DFT results

Crystal, Symmetry, Functional, First-shell ⟨d⟩ at the Re site [angstrom]
Y₂CoReCSi₂, No. 8, DFT (r2SCAN), 1.888